Computed values

Q: What does r²SCAN give for a Zn atom (bonded to 4 O; 2.40 Å from the defect) at an O vacancy (charge +2; the missing O was bonded to 1 In, 1 Ga and 1 Zn; nearest metals In at 2.3 Å, Zn at 2.4 Å, Ga at 2.8 Å, In at 3.1 Å and Ga at 3.4 Å) in amorphous InGaZnO4 of low density (5.24 g/cm³) (remark: such values missed their lab check; a learned potential made the glass)?
A: The ⁶⁷Zn NQCC (C_Q) is 40.1 MHz and the EFG asymmetry parameter η is 0.67.

Task: estimate the HSE06 on r²SCAN geometries result for a Zn atom (bonded to 4 O at 1.90 to 2.26 Å) in amorphous mixed oxide of indium, gallium and zinc in the atomic proportions 1:1:2 (defect-free, quenched sample 4) (remark: such values missed their lab check; a learned potential made the glass).
Answer: ⁶⁷Zn NQCC (C_Q) 38.0 MHz

Q: What does HSE06 on r²SCAN geometries give for a Zn atom (bonded to 4 O; 2.95 Å from the defect) at interstitial H (charge -1; as a hydroxyl; nearest metals Zn at 2.3 Å, Zn at 2.4 Å, Zn at 2.8 Å, Zn at 2.8 Å and In at 2.8 Å) in amorphous mixed oxide of indium, gallium and zinc in the atomic proportions 5:1:6 (remark: such values missed their lab check; a learned potential made the glass; it may ionize in a larger cell; metals trap two of the electrons, and in HSE06 such forms are almost never as stable as charge +1; includes a lasting rearrangement of the glass)?
A: The ⁶⁷Zn NQCC (C_Q) is 26.1 MHz.

Task: estimate the r²SCAN result for a Zn atom (bonded to 4 O; 3.14 Å from the defect) at an O vacancy holding one H (charge -1; as H on metal; the missing O was bonded to 2 Ga and 2 Zn; nearest metals Ga at 1.5 Å, Ga at 1.6 Å, Zn at 1.9 Å, Zn at 2.4 Å and Zn at 2.9 Å) in amorphous Ga-Zn oxide (Ga:Zn = 1:1) (remark: such values missed their lab check; a learned potential made the glass; metals trap two of the electrons, and in HSE06 such forms are almost never as stable as charge +1; the sign means little, as η is near 1).
Answer: ⁶⁷Zn NQCC (C_Q) -23.3 MHz and EFG asymmetry parameter η 0.91

Task: estimate the r²SCAN result for a Zn atom (bonded to 4 O; 3.86 Å from the defect) at an O vacancy holding one H (charge +1; as H on metal; the missing O was bonded to 4 In; nearest metals In at 2.0 Å, In at 2.2 Å, In at 2.8 Å, In at 3.0 Å and In at 3.6 Å) in amorphous indium-zinc oxide (5:1 In:Zn) (remark: such values missed their lab check; a learned potential made the glass).
Answer: ⁶⁷Zn NQCC (C_Q) -17.6 MHz and EFG asymmetry parameter η 0.14

Task: estimate the LAK on r²SCAN geometries result for a Zn atom (bonded to 4 O; 2.82 Å from the defect) at an O vacancy holding two H (charge +2; as one H on metal and a hydroxyl; the missing O was bonded to 2 In and 2 Zn; nearest metals Zn at 1.8 Å, Zn at 2.3 Å, In at 2.5 Å, In at 2.6 Å and Zn at 2.8 Å) in amorphous In-Zn oxide (In:Zn = 1:3) (remark: such values missed their lab check; a learned potential made the glass; the sign means little, as η is near 1).
Answer: ⁶⁷Zn NQCC (C_Q) 22.1 MHz

Q: What does LAK on r²SCAN geometries give for a Zn atom (bonded to 4 O; 3.89 Å from the defect) (the lower in coupling of 2 such) at an O vacancy holding one H (charge -1; as H on metal; the missing O was bonded to 1 In and 3 Zn; nearest metals Ga at 1.5 Å, In at 1.8 Å, Zn at 2.5 Å, Zn at 2.6 Å and Zn at 3.3 Å) in amorphous mixed oxide of indium, gallium and zinc in the atomic proportions 1:1:4 (remark: such values missed their lab check; a learned potential made the glass; metals trap two of the electrons, and in HSE06 such forms are almost never as stable as charge +1)?
A: The ⁶⁷Zn NQCC (C_Q) is -23.0 MHz.

Task: estimate the HSE06 on r²SCAN geometries result for a Zn atom (bonded to 4 O; 3.94 Å from the defect) at an O vacancy (charge 0; the missing O was bonded to 2 In and 2 Zn; nearest metals Zn at 1.7 Å, In at 2.0 Å, Zn at 2.3 Å, In at 2.5 Å and In at 3.2 Å) in amorphous mixed oxide of indium, gallium and zinc in the atomic proportions 3:1:2 (remark: such values missed their lab check; a learned potential made the glass; it may ionize in a larger cell).
Answer: ⁶⁷Zn NQCC (C_Q) 19.9 MHz

Q: What does HSE06 on r²SCAN geometries give for a Zn atom (bonded to 4 O at 1.88 to 2.11 Å) in amorphous gallium-zinc oxide (5:1 Ga:Zn) (defect-free, quenched sample 2) (remark: such values missed their lab check; a learned potential made the glass)?
A: The ⁶⁷Zn NQCC (C_Q) is 40.6 MHz.

Task: estimate the LAK on r²SCAN geometries result for a Zn atom (bonded to 4 O; 3.74 Å from the defect) at an O vacancy holding one H (charge -1; as H on metal; the missing O was bonded to 2 Ga and 2 Zn; nearest metals Ga at 1.8 Å, Ga at 2.2 Å, Zn at 2.4 Å, Zn at 2.6 Å and Zn at 2.9 Å) in amorphous mixed oxide of indium, gallium and zinc in the atomic proportions 1:3:6 (remark: such values missed their lab check; a learned potential made the glass; metals trap two of the electrons, and in HSE06 such forms are almost never as stable as charge +1).
Answer: ⁶⁷Zn NQCC (C_Q) -26.0 MHz

Q: What does r²SCAN give for a Zn atom (bonded to 4 O; 2.61 Å from the defect) at interstitial H (charge -1; as a hydroxyl; nearest metals In at 2.6 Å, Zn at 2.6 Å, In at 2.6 Å, In at 2.6 Å and Zn at 2.7 Å) in amorphous mixed oxide of indium, gallium and zinc in the atomic proportions 2:1:1 (remark: such values missed their lab check; a learned potential made the glass; it may ionize in a larger cell; metals trap two of the electrons, and in HSE06 such forms are almost never as stable as charge +1)?
A: The ⁶⁷Zn NQCC (C_Q) is 33.1 MHz and the EFG asymmetry parameter η is 0.25.

Task: estimate the LAK on r²SCAN geometries result for a Zn atom (bonded to 4 O; 2.68 Å from the defect) at interstitial H (charge +1; as a hydroxyl; nearest metals In at 2.6 Å, Zn at 2.7 Å, In at 2.7 Å, Ga at 2.7 Å and In at 2.8 Å) in amorphous mixed oxide of indium, gallium and zinc in the atomic proportions 3:1:1 (remark: such values missed their lab check; a learned potential made the glass).
Answer: ⁶⁷Zn NQCC (C_Q) -14.7 MHz

Q: What does LAK on r²SCAN geometries give for a Zn atom (neighbours O at 1.89, 1.99 and 2.08 Å; H at 1.56 Å; nearest metal Zn at 2.80 Å; 1.56 Å from the defect) at an O vacancy holding one H (charge -1; as H on metal; the missing O was bonded to 4 Zn; nearest metals Zn at 1.7 Å, Zn at 2.1 Å, Zn at 2.2 Å, Zn at 2.7 Å and Ga at 3.1 Å) in amorphous gallium-zinc oxide (1:5 Ga:Zn) (remark: such values missed their lab check; a learned potential made the glass; it may ionize in a larger cell; metals trap two of the electrons, and in HSE06 such forms are almost never as stable as charge +1)?
A: The ⁶⁷Zn NQCC (C_Q) is -25.8 MHz and the EFG asymmetry parameter η is 0.41.

Q: What does r²SCAN give for a Zn atom (bonded to 4 O at 1.91 to 2.02 Å) in amorphous mixed oxide of indium, gallium and zinc in the atomic proportions 1:3:2 (defect-free, quenched sample 4) (remark: such values missed their lab check; a learned potential made the glass)?
A: The ⁶⁷Zn NQCC (C_Q) is -21.7 MHz and the EFG asymmetry parameter η is 0.21.

Task: estimate the LAK on r²SCAN geometries result for a Zn atom (bonded to 4 O; 2.58 Å from the defect) at interstitial H (charge +1; as a hydroxyl; nearest metals Zn at 2.5 Å, Zn at 2.5 Å, Zn at 2.6 Å, Zn at 2.7 Å and Zn at 2.8 Å) in amorphous indium-zinc oxide (1:5 In:Zn) (remark: such values missed their lab check; a learned potential made the glass; includes a lasting rearrangement of the glass).
Answer: ⁶⁷Zn NQCC (C_Q) 25.3 MHz

Q: What does r²SCAN give for a Zn atom (bonded to 5 O; 2.75 Å from the defect) at interstitial H (charge +1; as a hydroxyl; nearest metals In at 2.5 Å, In at 2.7 Å, In at 2.7 Å, In at 2.7 Å and Zn at 2.7 Å) in amorphous mixed oxide of indium, gallium and zinc in the atomic proportions 2:2:1 (remark: such values missed their lab check; a learned potential made the glass; includes a lasting rearrangement of the glass)?
A: The ⁶⁷Zn NQCC (C_Q) is -13.9 MHz and the EFG asymmetry parameter η is 0.33.

Task: estimate the r²SCAN result for a Zn atom (bonded to 3 O; 3.31 Å from the defect) at interstitial H (charge -1; as a hydroxyl; nearest metals Zn at 2.4 Å, Zn at 2.4 Å, In at 2.7 Å, In at 2.7 Å and Ga at 2.7 Å) in amorphous In-Ga-Zn oxide (In:Ga:Zn = 5:1:3) (remark: such values missed their lab check; a learned potential made the glass; it may ionize in a larger cell; metals trap two of the electrons, and in HSE06 such forms are almost never as stable as charge +1).
Answer: ⁶⁷Zn NQCC (C_Q) 54.4 MHz and EFG asymmetry parameter η 0.10

Q: What does r²SCAN give for a Zn atom (bonded to 4 O at 1.89 to 1.99 Å) in amorphous gallium-zinc oxide (2:1 Ga:Zn) (defect-free, quenched sample 1) (remark: such values missed their lab check; a learned potential made the glass)?
A: The ⁶⁷Zn NQCC (C_Q) is 25.4 MHz and the EFG asymmetry parameter η is 0.56.

Q: What does HSE06 on r²SCAN geometries give for a Zn atom (bonded to 4 O at 1.95 to 2.04 Å) in amorphous indium-zinc oxide (1:1 In:Zn) (defect-free, quenched sample 4) (remark: such values missed their lab check; a learned potential made the glass)?
A: The ⁶⁷Zn NQCC (C_Q) is 28.1 MHz.

Q: What does r²SCAN give for a Zn atom (bonded to 4 O at 1.89 to 2.08 Å) in amorphous gallium-zinc oxide (1:2 Ga:Zn) (defect-free, quenched sample 1) (remark: such values missed their lab check; a learned potential made the glass)?
A: The ⁶⁷Zn NQCC (C_Q) is 17.6 MHz and the EFG asymmetry parameter η is 0.81.

Task: estimate the LAK on r²SCAN geometries result for a Zn atom (bonded to 5 O at 1.99 to 2.20 Å) in amorphous mixed oxide of indium, gallium and zinc in the atomic proportions 2:1:3 (defect-free, quenched sample 2) (remark: such values missed their lab check; a learned potential made the glass).
Answer: ⁶⁷Zn NQCC (C_Q) 16.9 MHz

Task: estimate the r²SCAN result for a Zn atom (neighbours O at 1.93, 1.97, 2.04 and 2.04 Å; nearest metal Zn at 2.97 Å; 3.81 Å from the defect) at an O vacancy (charge +2; the missing O was bonded to 2 Ga and 1 Zn; nearest metals Zn at 2.1 Å, Ga at 2.3 Å, Ga at 2.8 Å, Zn at 3.1 Å and In at 3.1 Å) in amorphous mixed oxide of indium, gallium and zinc in the atomic proportions 2:1:2 (remark: such values missed their lab check; a learned potential made the glass).
Answer: ⁶⁷Zn NQCC (C_Q) -18.3 MHz and EFG asymmetry parameter η 0.34

Task: estimate the LAK on r²SCAN geometries result for a Zn atom (bonded to 4 O; 2.47 Å from the defect) at interstitial H (charge +1; as a hydroxyl; nearest metals Zn at 2.5 Å, In at 2.5 Å, In at 2.7 Å, In at 2.7 Å and In at 2.8 Å) in amorphous indium-zinc oxide (1:2 In:Zn) (remark: such values missed their lab check; a learned potential made the glass).
Answer: ⁶⁷Zn NQCC (C_Q) -25.0 MHz